First-principles data

Li2TaNbO6 in R3, rhombohedral | PET-OMAD-S (machine-learned potential) | polycrystalline transverse sound velocity 3.575 km/s | elastic Debye temperature θD 538.6 K